## BaMg3Au2 (P6/mmm)
DFT-r2SCAN results
ρ × λ (worst axis): 32.1 ×10⁻¹⁶ Ω m²